DFT results

We ran hybrid DFT (HSE06) on Cd_Sc (site 2 of 2) in YSc4In2N7 (space group C2/m) (1 in 8) and found that its calculated largest energy gap near the Fermi level is 2.392 eV and its calculated E_LUMO − E_HOMO is 0.000 eV.
We ran hybrid DFT (HSE06) on the (110) surface of Ba3ZnN2O (space group P4/mmm) (14.4 Å film) and found that its IP is 2.81 eV.
When As_P in TaCo2P2 (space group P-3m1) (1 in 12) is calculated with r2SCAN+SOC (remark: doubtful: it includes the strain energy of another functional's geometry), the ΔE_sub is 1.30 eV.
When the CaAlSi(100) surface (space group I41md) (8.4 Å film) is calculated with DFT (PBEsol), the E_surf is 1.01 J m⁻².